DFT results

At the HSE06 on r²SCAN+rVV10 geometries level, GaN, layered hexagonal, buckling suppressed by constraint, cation-site dopants Ca (4.17%) and Ti (4.17%) (stress-free, one quasi-random Ga44Ca2Ti2N48 cell) (remark: not checked against measurements) shows a total energy relative to the wurtzite structure of 426.3 meV per formula unit.

At the HSE06 on r²SCAN+rVV10 geometries level, orthorhombic Pca2₁ HfO2 with Ce on 12.5% of cation sites, the dopants ordered in consecutive neighbouring cation planes perpendicular to the polar phase's a axis (stress-free, Hf28Ce4O64 cell, uniform polarization reversal with oxygen crossing the cation planes, through Pbcm) shows a calculated band-gap energy (at the transition state) of 3.8 eV.